Calculated properties

formula & system & theory & remark & result \\
\hline
bare Ta(110) slab & surface Ta atom (bonded to 10 Ta, and to 3 C of the adsorbate; 0.2 Å above the adsorbate-free surface's top heavy atom) beside the adsorbed product of the step RuCp2 → Ru(C5H5)* + C5H5*, surface coverage 0.81 nm⁻² & r2SCAN ΔSCF on r2SCAN+rVV10 geometries & its lab check passed, but had no case like this; the product may have lower forms & Ta 4f7/2 BE (vs. EF, one-point calibration to experiment) 22.05 eV; ΔEB(Ta 4f7/2) relative to the substrate line 0.48 eV; initial-state term of ΔEB(Ta 4f7/2) relative to the substrate line 0.48 eV; final-state (screening) contribution to the Ta 4f7/2 binding energy shift from the substrate line 0.00 eV \\
uncovered, distorted (100) face of TaN in its cubic phase & surface Ta atom (bonded to 5 N, and to C of the adsorbate; 0.6 Å below the adsorbate-free surface's top heavy atom) beside intact adsorbed AlMe2Cl, surface coverage 0.65 nm⁻² & PBEsol ΔSCF on r2SCAN+rVV10 geometries & its lab check passed, but had no case like this; the thin slab distorts; the surface is metastable, as it has a lower form; the slab is probably too thin, so it may be 0.4 eV off; its calibration, in a metal, may not carry over & Ta 4f7/2 BE (vs. EF, one-point calibration to experiment) 23.72 eV \\